r2SCAN gives H at the Σ13 (320)[001] symmetric tilt grain boundary in fcc Cu (areal solute density 1/0.69 nm⁻²) (remark: this method missed its lab check) an energy change on moving the solute from an interstitial site in bulk Cu to the most stable segregation site of -0.26 eV. r2SCAN predicts that N at the Cu/SiO2 coincidence phase boundary, (111) plane of Cu against the O-terminated (0001) plane of α-quartz SiO2 (one solute per 0.66 nm² of interface, lattice-matched at 4:1 surface cells with a 0° twist, mismatch strain of 2.8% and 2.8% taken up by SiO2) (remark: not checked against measurements; an idealized interface, with no sites tried inside the SiO2) has an energy change on moving the solute from an interstitial site in bulk Cu to the most stable segregation site of -0.46 eV.